| formula | symmetry | system | theory | remark | result |
|---|---|---|---|---|---|
| ordered Al0.25In0.75O | Amm2 | - | SG4 | - | effective mass of electrons 0.19 m_0 |
| ordered Mg0.5Cd0.5Se0.5Te0.5 | R3m | (11-20) surface, t_film = 11.0 Å | r²SCAN+D3(BJ)-ATM | - | ionization energy 5.74 eV |
| Sr2SbBr | I41/amd | (110) surface, t_film = 9.2 Å | DFT (PBEsol) | - | E_vac − E_CBM 2.72 eV |
| ordered NiSe0.5S1.5 | P-3m1 | nanosheet, 1 ML | optB88-vdW | - | calculated minimum direct band gap 0.918 eV |
| MgZn2WO6 | R3 | V_Zn[0] (3-fold site), simulation box of 40 atoms | r²SCAN0 | - | calculated largest eigenvalue gap in the neighborhood of the Fermi level 3.110 eV; calculated occupied-unoccupied gap 1.439 eV; net μ_spin per cell 2 Bohr magnetons; largest local magnetic moment (spin contribution) 0.490 Bohr magnetons |
| Ba4AgZn | P4/mmm | - | r2SCAN meta-GGA | - | formation energy -0.15 eV atom⁻¹ |
| Sc3SeS2 | Immm | (100) surface, t_film = 7.4 Å | r²SCAN+SOC | doubtful: it includes the strain energy of another functional's geometry | surface formation energy 1.04 J/m² |
| ZrSiO4 | I41/amd | Li substituting for Si, 1 in 6 | r2SCAN meta-GGA | - | net μ_spin per cell 3 Bohr magnetons; largest local magnetic moment (spin contribution) 0.527 Bohr magnetons |
| BaSrMgAs2 | Cmc21 | (100) surface, t_film = 9.0 Å | DFT (PBEsol) | - | calculated minimum direct band gap 0.635 eV |
| Mn2FePd3Ni6 | Amm2 | V_Mn[0] (next to 7 Ni and 5 Pd), relative to the pure elements, supercell of 24 atoms | HSE06 hybrid DFT | doubtful: it includes the strain energy of another functional's geometry | defect formation enthalpy ΔHf 2.37 eV |
| Pb2RuBiO6 | - | (001) film, about 8 Å thick (on the ordered crystal's own axes) | r2SCAN meta-GGA | not the ground state | E_vac − E_CBM 4.02 eV |
| TaIrSi | Pnma | (001) surface, t_film = 10.9 Å | HSE06 hybrid DFT | doubtful: it includes the strain energy of another functional's geometry | surface formation energy 3.32 J/m² |
| HfTa5Mo4 | P4/mmm | - | HSE12 | - | calculated bandgap energy 0.00 eV |
| MgCd3Te4 | Pm | neutral Mg vacancy, 32-atom cell | r2SCAN meta-GGA | - | average displacement of first-nearest-neighbor atoms away from the defect site -0.200 Å; maximum atomic displacement in the host lattice 0.251 Å |
| BaTiO3 (barium metatitanate) | C2221 | Se_O (site 3 of 5), 1 of 18 replaced | DFT-LDA | doubtful: it includes the strain energy of another functional's geometry | substitution energy 5.35 eV |
| ZrIBr2 | Cmcm | S_Br, 1 of 16 replaced | r²SCAN+D3(BJ) | - | density of states within about 0.4 eV of the Fermi energy 0.182 states/eV per atom |
| AuAgIn4 | P4/mmm | - | r2SCAN meta-GGA | - | calculated bandgap energy 0.00 eV |
| Ni2Au2In | C2/c | Sn_In, 1 of 6 replaced | DFT (PBEsol) | - | substitution energy -0.13 eV |
| ordered Mg0.125Zn0.875S0.875Se0.125 | P3m1 | V_S[0] (site 7 of 7), relative to the pure elements, supercell of 48 atoms | MACE-MPA-0 (machine-learned potential) | - | defect formation enthalpy ΔHf 3.74 eV |
| CoCuAl | I4mm | - | MS1 | - | calculated bandgap energy 0.00 eV |
| HfZr2NbN4 | P4/mmm | Na_Zr, 1 of 8 replaced | HSE06 hybrid DFT | doubtful | substitution energy 2.41 eV |
| ScNi2Au | P4/mmm | neutral Sc vacancy, 32-atom cell | r²SCAN+rVV10 | - | density of states within about 0.4 eV of the Fermi energy 0.682 states/eV per atom |
| NiV2S4 | C2/m | (001) surface, t_film = 15.6 Å | r2SCAN meta-GGA | - | work function φ 5.36 eV |
| Sb3Te2Se2 | C2/m | - | OFR2 | - | density of states within about 0.2 eV of the Fermi energy 0.399 states/eV per atom |